Simulation summary

[SevenNet-l3i5 (machine-learned potential)] BiAuSr (P6_3/mmc), -1% biaxial strain in the (10-10) plane (remark: without LO-TO splitting): highest Γ-point phonon frequency = 91 cm⁻¹